Within DFT (r2SCAN), a neutral Te<sub>i</sub> center in Ag1 Pt2 Te3 (space group P-3m1) (36-atom cell, μ<sub>i</sub> = μ<sub>i</sub>(pure element)) (remark: doubtful: a label or description may not fit the structure that was computed) is found to have a formation enthalpy of 0.7 eV.

Within DFT (r2SCAN), a neutral Bi<sub>Zr</sub> center in Bi1 Zr1 (space group P2<sub>1</sub>3) (Zr-rich environment, 32 atoms per supercell) is found to have a formation enthalpy of 3.5 eV.

Within r²SCAN-L, a neutral Ta vacancy in TaSnSe2 (space group P63/mmc) (32-atom cell, from the pure elements) (remark: doubtful: it includes the strain energy of another functional's geometry) is found to have a formation enthalpy of 3.2 eV.

Within DFT (r2SCAN), a neutral Al-on-Ge antisite in La3RhAl3Ge2 (space group P31m) (27-atom cell, from the pure elements) is found to have a formation enthalpy of 1.1 eV.